compound & functional & remark & result \\
\hline
MoO$_2$Br$_2$(ads) → MoOBr$_2$(ads) + O(ads) on the Mo(321) surface & harmonic transition-state theory on rev-vdW-DF2 & this method missed its lab check on barriers; it probably has a faster way to split; further bonds break past the saddle & lg(k$_{fwd}$/s⁻¹) at 200 °C 10.7; lg(k$_{fwd}$/s⁻¹) at 300 °C 11.1; lg(k$_{fwd}$/s⁻¹) at 400 °C 11.4; log10 of the reactive sticking probability at 300 °C 0.0 \\
the reaction Ru(C2H5)Cp(CO)2* + O* → Ru(CH3CH)Cp(CO)2* + OH* on Ru(10-11) & harmonic transition-state theory on optB88-vdW//rev-vdW-DF2 & the same calculation in rev-vdW-DF2 missed its lab check on barriers & log10 of the forward rate constant in s⁻¹ at 200 °C, per site at unit coverages -2.4; log10 of the forward rate constant in s⁻¹ at 300 °C, per site at unit coverages 0.2; log10 of the forward rate constant in s⁻¹ at 400 °C, per site at unit coverages 2.1; log10 of the reverse rate coefficient in s⁻¹ per surface site at 300 °C, for unit coverages of the reacting species -8.0 \\
CHCHC* + O* -> CCHC* + OH* on Rh (211) & harmonic transition-state theory on optB88-vdW//rev-vdW-DF2 & the same calculation in rev-vdW-DF2 missed its lab check on barriers; a much lower path may exist & log10 of the forward rate constant in s⁻¹ at 200 °C, per site at unit coverages -3.2; log10 of the forward rate constant in s⁻¹ at 300 °C, per site at unit coverages -0.3; log10 of the forward rate constant in s⁻¹ at 400 °C, per site at unit coverages 1.7; log10 of the reverse rate coefficient in s⁻¹ per surface site at 300 °C, for unit coverages of the reacting species 1.9 \\